Q: What does r²SCAN with semicore states give for an O atom (bonded to 4 Zn at 1.93 to 2.03 Å) in Ga-Zn-O in the amorphous phase (Ga:Zn at. ratio 1:5) (non-defective cell, melt-quench realization 7) (remark: such values missed their lab check; a learned potential made the glass)?
A: The electric quadrupole coupling constant C_Q of the O-17 nucleus is -1.85 MHz.

Q: What does HSE06 on r²SCAN geometries give for an O atom (neighbours Zn at 1.90 Å (which has 3 O), Zn at 1.97 Å (4 O), Zn at 2.04 Å (5 O), In at 2.48 Å (5 O); 2.96 Å from the defect) at interstitial H (charge -1; as H on metal; nearest metals Zn at 1.7 Å, In at 1.9 Å, Zn at 2.2 Å, Zn at 3.3 Å and Zn at 3.3 Å) in a-In–Ga–Zn–O with cation ratio In:Ga:Zn = 5:1:6 (remark: such values missed their lab check; a learned potential made the glass; usually not the lowest form at this charge)?
A: The electric quadrupole coupling constant C_Q of the O-17 nucleus is -1.81 MHz and the asymmetry parameter of the nuclear quadrupole interaction is 0.77.

Q: What does r2SCAN give for an O atom (bonded to 3 In and 1 Zn; 2.82 Å from the defect) at an O vacancy holding two H (charge 0; as two H on metals; the missing O was bonded to 4 In; nearest metals In at 1.7 Å, In at 2.4 Å, In at 2.4 Å, In at 2.8 Å and Zn at 3.7 Å) in In-Zn-O in the amorphous phase (In:Zn at. ratio 2:1) (remark: such values missed their lab check; a learned potential made the glass; includes a lasting rearrangement of the glass; the sign means little, as η is near 1)?
A: The electric quadrupole coupling constant C_Q of the O-17 nucleus is 2.20 MHz and the asymmetry parameter of the nuclear quadrupole interaction is 0.94.

Task: estimate the HSE06 on r²SCAN geometries result for an O atom (bonded to 2 Ga and 1 Zn; 2.98 Å from the defect) at an O vacancy holding one H (charge +1; as H on metal; the missing O was bonded to 3 Ga; nearest metals Ga at 1.6 Å, Ga at 2.7 Å, Ga at 3.2 Å, Ga at 3.4 Å and Zn at 3.4 Å) in Ga-Zn-O in the amorphous phase (Ga:Zn at. ratio 2:1) (remark: such values missed their lab check; a learned potential made the glass).
Answer: electric quadrupole coupling constant C_Q of the O-17 nucleus 5.57 MHz

Q: What does r2SCAN give for an O atom (bonded to 3 In; 2.95 Å from the defect) at an O vacancy with one H 2.5 Å away (charge -1; as H on metal; the missing O was bonded to 4 In; the metals nearest to the vacant site are In at 1.9 Å, In at 2.0 Å, In at 2.5 Å, In at 2.7 Å and Ga at 3.6 Å) in a-InGaZnO4 at a low density of 5.53 g/cm³ (remark: such values missed their lab check; a learned potential made the glass; metals trap two of the electrons, and in HSE06 such forms are almost never as stable as charge +1; includes a lasting rearrangement of the glass)?
A: The electric quadrupole coupling constant C_Q of the O-17 nucleus is 3.58 MHz and the asymmetry parameter of the nuclear quadrupole interaction is 0.52.

Q: What does r²SCAN with semicore states give for an O atom (bonded to 1 In and 2 Ga at 1.82 to 2.18 Å) in In-Ga-O in the amorphous phase (In:Ga at. ratio 1:2) (non-defective cell, melt-quench realization 8) (remark: such values missed their lab check; a learned potential made the glass)?
A: The electric quadrupole coupling constant C_Q of the O-17 nucleus is 6.08 MHz.

Q: What does r²SCAN with semicore states give for an O atom (bonded to 4 In at 2.09 to 2.30 Å) in In-Ga-O in the amorphous phase (In:Ga at. ratio 2:1) (non-defective cell, melt-quench realization 6) (remark: such values missed their lab check; a learned potential made the glass)?
A: The electric quadrupole coupling constant C_Q of the O-17 nucleus is 3.03 MHz.

Task: estimate the LAK on r²SCAN geometries result for an O atom (bonded to 2 Ga and 1 Zn; 3.98 Å from the defect) at an O vacancy (charge 0; the missing O was bonded to 1 In and 2 Ga; nearest metals Ga at 1.3 Å, In at 1.9 Å, Ga at 2.0 Å, Zn at 3.3 Å and Ga at 3.4 Å) in amorphous In-Ga-Zn oxide (In:Ga:Zn = 1:4:1) (remark: such values missed their lab check; a learned potential made the glass).
Answer: electric quadrupole coupling constant C_Q of the O-17 nucleus 5.32 MHz

Task: estimate the r2SCAN result for an O atom (bonded to 3 In and 1 Ga; 3.66 Å from the defect) at an O vacancy (charge +2; the missing O was bonded to 2 In and 2 Ga; nearest metals Ga at 2.0 Å, Ga at 2.1 Å, In at 2.6 Å, In at 2.7 Å and In at 3.6 Å) in In-Ga-O in the amorphous phase (In:Ga at. ratio 3:1) (remark: such values missed their lab check; a learned potential made the glass).
Answer: electric quadrupole coupling constant C_Q of the O-17 nucleus -1.56 MHz and asymmetry parameter of the nuclear quadrupole interaction 0.81

Q: What does r²SCAN with semicore states give for an O atom (bonded to 4 In at 2.13 to 2.40 Å) in In-Zn-O in the amorphous phase (In:Zn at. ratio 1:1) (non-defective cell, melt-quench realization 6) (remark: such values missed their lab check; a learned potential made the glass)?
A: The electric quadrupole coupling constant C_Q of the O-17 nucleus is 2.31 MHz.

Task: estimate the HSE06 on r²SCAN geometries result for an O atom (neighbours Ga at 1.86 Å (which has 4 O), In at 2.11 Å (5 O), In at 2.29 Å (5 O), In at 2.53 Å (6 O); 2.48 Å from the defect) at interstitial H (charge -1; as H on metal; nearest metals Zn at 1.7 Å, In at 1.9 Å, Zn at 2.5 Å, Ga at 2.9 Å and In at 3.2 Å) in a-In–Ga–Zn–O with cation ratio In:Ga:Zn = 5:1:3 (remark: such values missed their lab check; a learned potential made the glass; usually not the lowest form at this charge).
Answer: electric quadrupole coupling constant C_Q of the O-17 nucleus 4.22 MHz and asymmetry parameter of the nuclear quadrupole interaction 0.73

Q: What does r2SCAN give for an O atom (bonded to 2 In and 2 Zn; 2.92 Å from the defect) at an O vacancy (charge +2; the missing O was bonded to 2 In, 1 Ga and 1 Zn; nearest metals Zn at 2.0 Å, Ga at 2.5 Å, In at 2.6 Å, In at 2.7 Å and Ga at 2.8 Å) in a-In–Ga–Zn–O with cation ratio In:Ga:Zn = 2:1:2 (remark: such values missed their lab check; a learned potential made the glass)?
A: The electric quadrupole coupling constant C_Q of the O-17 nucleus is -2.23 MHz and the asymmetry parameter of the nuclear quadrupole interaction is 0.69.

Task: estimate the LAK on r²SCAN geometries result for an O atom (bonded to 3 In and 1 Zn at 1.97 to 2.63 Å) in In-Zn-O in the amorphous phase (In:Zn at. ratio 1:2) (non-defective cell, melt-quench realization 3) (remark: such values missed their lab check; a learned potential made the glass).
Answer: electric quadrupole coupling constant C_Q of the O-17 nucleus -2.16 MHz

Task: estimate the LAK on r²SCAN geometries result for an O atom (of a hydroxyl; neighbours In at 2.23 Å (which has 5 O), In at 2.23 Å (5 O), In at 2.27 Å (6 O); H at 0.988 Å; 0.99 Å from the defect) at interstitial H (charge +1; as a hydroxyl; nearest metals In at 2.6 Å, In at 2.8 Å, In at 2.9 Å, In at 2.9 Å and In at 3.1 Å) in In-Zn-O in the amorphous phase (In:Zn at. ratio 5:1) (remark: such values missed their lab check; a learned potential made the glass).
Answer: electric quadrupole coupling constant C_Q of the O-17 nucleus -5.61 MHz and asymmetry parameter of the nuclear quadrupole interaction 0.17

Q: What does HSE06 on r²SCAN geometries give for an O atom (bonded to 3 In and 1 Zn; 3.80 Å from the defect) at an O vacancy (charge +2; the missing O was bonded to 1 In and 4 Zn; nearest metals Zn at 2.0 Å, Zn at 2.1 Å, Zn at 2.3 Å, In at 2.4 Å and Zn at 3.0 Å) in amorphous In-Zn oxide (In:Zn = 1:3) (remark: such values missed their lab check; a learned potential made the glass; includes a lasting rearrangement of the glass)?
A: The electric quadrupole coupling constant C_Q of the O-17 nucleus is -1.41 MHz.

Task: estimate the r²SCAN with semicore states result for an O atom (bonded to 3 Ga at 1.86 to 1.89 Å) in Ga-Zn-O in the amorphous phase (Ga:Zn at. ratio 5:1) (non-defective cell, melt-quench realization 3) (remark: such values missed their lab check; a learned potential made the glass).
Answer: electric quadrupole coupling constant C_Q of the O-17 nucleus 5.91 MHz

Task: estimate the LAK on r²SCAN geometries result for an O atom (neighbours Ga at 1.83 Å (which has 4 O), Zn at 1.95 Å (4 O), Zn at 1.96 Å (4 O), Zn at 2.38 Å (4 O); 2.55 Å from the defect) at interstitial H (charge -1; as H on metal; nearest metals Zn at 1.7 Å, Zn at 1.8 Å, Zn at 1.9 Å, Zn at 2.6 Å and Zn at 3.3 Å) in Ga-Zn-O in the amorphous phase (Ga:Zn at. ratio 1:2) (remark: such values missed their lab check; a learned potential made the glass; usually not the lowest form at this charge).
Answer: electric quadrupole coupling constant C_Q of the O-17 nucleus -3.62 MHz and asymmetry parameter of the nuclear quadrupole interaction 0.53

Q: What does HSE06 on r²SCAN geometries give for an O atom (bonded to 1 Ga and 2 Zn; 3.42 Å from the defect) at an O vacancy holding one H (charge -1; as H on metal; the missing O was bonded to 1 In, 1 Ga and 2 Zn; nearest metals In at 2.0 Å, Zn at 2.0 Å, Zn at 2.1 Å, Ga at 2.2 Å and Zn at 3.4 Å) in a-In–Ga–Zn–O with cation ratio In:Ga:Zn = 1:1:2 (remark: such values missed their lab check; a learned potential made the glass; metals trap two of the electrons, and in HSE06 such forms are almost never as stable as charge +1)?
A: The electric quadrupole coupling constant C_Q of the O-17 nucleus is 4.67 MHz.

Q: What does LAK on r²SCAN geometries give for an O atom (bonded to 3 Ga; 3.50 Å from the defect) at an O vacancy holding one H (charge -1; as H on metal; the missing O was bonded to 1 In and 2 Ga; nearest metals In at 1.8 Å, Ga at 2.0 Å, Ga at 2.2 Å, Ga at 3.3 Å and Ga at 3.5 Å) in In-Ga-O in the amorphous phase (In:Ga at. ratio 1:5) (remark: such values missed their lab check; a learned potential made the glass; metals trap two of the electrons, and in HSE06 such forms are almost never as stable as charge +1)?
A: The electric quadrupole coupling constant C_Q of the O-17 nucleus is 5.30 MHz.

Task: estimate the LAK on r²SCAN geometries result for an O atom (bonded to 3 Ga at 1.87 to 1.90 Å) in a-In–Ga–Zn–O with cation ratio In:Ga:Zn = 3:2:1 (non-defective cell, melt-quench realization 7) (remark: such values missed their lab check; a learned potential made the glass).
Answer: electric quadrupole coupling constant C_Q of the O-17 nucleus 4.35 MHz

Task: estimate the LAK on r²SCAN geometries result for an O atom (bonded to 2 In, 1 Ga and 1 Zn; 3.04 Å from the defect) at interstitial H (charge -1; as H on metal; nearest metals In at 1.8 Å, Zn at 2.7 Å, In at 2.9 Å, In at 3.3 Å and Ga at 3.3 Å) in a-In–Ga–Zn–O with cation ratio In:Ga:Zn = 10:1:1 (remark: such values missed their lab check; a learned potential made the glass; the structure isn't a minimum in HSE06; usually not the lowest form at this charge).
Answer: electric quadrupole coupling constant C_Q of the O-17 nucleus 1.27 MHz

Task: estimate the LAK on r²SCAN geometries result for an O atom (bonded to 2 Ga and 1 Zn; 2.68 Å from the defect) at an O vacancy holding one H (charge +1; as H on metal; the missing O was bonded to 1 Ga and 3 Zn; nearest metals Zn at 1.6 Å, Ga at 2.3 Å, Zn at 2.5 Å, Ga at 3.0 Å and Zn at 3.2 Å) in amorphous In-Ga-Zn oxide (In:Ga:Zn = 1:3:6) (remark: such values missed their lab check; a learned potential made the glass).
Answer: electric quadrupole coupling constant C_Q of the O-17 nucleus 3.45 MHz

Q: What does HSE06 on r²SCAN geometries give for an O atom (bonded to 2 In and 2 Zn; 2.68 Å from the defect) at an O vacancy (charge +2; the missing O was bonded to 2 In and 2 Zn; nearest metals In at 2.4 Å, In at 2.4 Å, Zn at 2.6 Å, Zn at 3.4 Å and Zn at 3.5 Å) in a-In–Ga–Zn–O with cation ratio In:Ga:Zn = 2:1:3 (remark: such values missed their lab check; a learned potential made the glass)?
A: The electric quadrupole coupling constant C_Q of the O-17 nucleus is -1.68 MHz.

Task: estimate the LAK on r²SCAN geometries result for an O atom (bonded to 4 In at 2.10 to 2.43 Å) in In2O3 with an amorphous structure (non-defective cell, melt-quench realization 5) (remark: such values missed their lab check; a learned potential made the glass).
Answer: electric quadrupole coupling constant C_Q of the O-17 nucleus -2.73 MHz